Simulation summary

Crystal, Symmetry, System, Theory, Result
Al₃PAs₂, P3m1, -, r2SCAN, hole mass (harmonic mean over directions) 0.300 m_e
SnGeSi₆O₁₆, C2, +1% (010) biaxial strain, PBE, hole mass (harmonic mean over directions) 3.323 m_e
Sn2GeSe6, -, "sheet, +6% biaxial strain in its plane", TPSS, "hole mass (harmonic mean over directions) 2.021 m_e; energy relative to the unstrained cell 63.50 meV/atom; mean in-plane stress, positive in tension 3.551 N/m"
IrNiSi, F-43m, -, PBE, lowest optical phonon at the zone centre (negative if imaginary) 181.2 cm⁻¹